Simulation summary

- RuK4O4 (space group I4/m, no. 87): r2SCAN electric field gradient (EFG) V_zz at potassium nuclei 2.64 ×10²¹ V/m², quadrupole asymmetry parameter for potassium 0.18, magnitude of C_Q(K) 3.84 MHz, highest pure quadrupole resonance frequency of potassium 1.93 MHz, electric field gradient (EFG) V_zz at ruthenium nuclei 0.72 ×10²¹ V/m², quadrupole asymmetry parameter for ruthenium 0.00